| crystal | system | functional | remark | fraction of the conduction band edge state on niobium [%] | conduction-band-edge spin splitting ΔE$_c$ (minority − majority) [eV] |
|---|---|---|---|---|---|
| HfS2 (P-3m1) with Nb on 4.17% of the Hf sites (6.2×10²⁰ cm⁻³) | bulk layered crystal, periodic array of neutral dopants, at the undoped r2SCAN+rVV10 lattice, site symmetry 2/m, no spin-orbit coupling | LAK on r2SCAN+rVV10 geometries | not checked against measurements; another form is close in energy, and other methods may prefer it | 24 | 0.073 |